Simulation summary

When HfFe5 in F-43m is calculated with DFT-PBEsol, the bulk modulus B_0 is 189 GPa.
When La₂FeCoO₆ in R-3 (uniaxial strain ∥ [0001]: -2.25%, transverse dimensions constant) is calculated with SCAN, the magnetic moment per atom is 0.50 μ_B/atom.
We ran HSEsol on HfTiGe₂O₈ in C2/m (in the unit cell of HfSnGe₂O₈) and found that its calculated E_g^dir is 2.836 eV.
When CrB-type manganese monoboride (biaxially strained by -0.8% in the (010) plane) is calculated with DFT-HSE06, the calculated E_gap is 0.00 eV. Measurements on unstrained MnB (Pnma) find a band gap of 0 eV (a metal, no gap).
When NaLiBa₂Nb₄O₁₂ in I4/mmm is calculated with CHGNet 0.3.0 (machine-learned potential), the atomic volume is 13.5 Å^3/atom.
We ran WC on orthorhombic perovskite barium titanate ([001]–[010] shear strain: +3.6%) (remark: doubtful) and found that its hole conductivity effective mass (directional harmonic mean) is 1.206 m_e.
We ran OFR2 on Y₂Cu₂Te in P-6m2 and found that its calculated E_gap is 0.00 eV.
We ran AM05 on Rb₃NbO₄ in I-42m and found that its hole conductivity effective mass (directional harmonic mean) is 3.888 m_e.